Calculated properties

PET-MAD-S 1.6 (machine-learned potential) predicts that rhombohedral InCsCl$_{2}$ (R-3m) has a formation energy from the elements of -1.57 eV/atom.
PBEsol predicts that tetragonal CuNiCaSi$_{2}$ (I-4m2) has a formation energy from the elements of -0.56 eV/atom.